DFT results

Compound  Symmetry  Case  Functional  Remark  Result
Zr2N  P-3m1  -  LAK  -  density of states within about 0.2 eV of the Fermi level 0.821 states/eV per atom; mean Fermi velocity 2.804 10⁵ m/s; energy relative to the P42/mnm structure 23.99 meV/atom
ScTiAl4  F-43m  in the ScHfAl4 lattice  HSE06 hybrid DFT  without LO-TO splitting  highest zone-center phonon 490 cm-1
BiAlF6  R-3  -  r2SCAN meta-GGA  without LO-TO splitting  highest zone-center phonon 595 cm-1
TaNb5S6  P-31m  +2% (0001) biaxial strain  DFT-LDA  -  density of states within about 0.4 eV of the Fermi level 0.606 states/eV per atom; mean in-plane stress, positive in tension 6.046 GPa
ScHf4Ti  Amm2  +2.4% biaxial strain in the (100) plane  r2SCAN meta-GGA  without LO-TO splitting  highest zone-center phonon 217 cm-1
AgInBr4  I-4  at 3 GPa  PET-MAD-S 1.6 (machine-learned potential)  -  volume 29.0 Å³/atom
HfNb2O7  Pa-3  at 4 GPa  DFT (PBEsol)  -  lowest optical phonon at the zone centre (negative if imaginary) -26.47 cm⁻¹; mean electronic relative permittivity 3.732; long-wavelength refractive index (mean over directions) 1.932; birefringence (extraordinary less ordinary index) 0.000
ReO3-type calcium zirconium hexafluoride  -  -  HSE06 hybrid DFT  -  calculated smallest direct gap 9.319 eV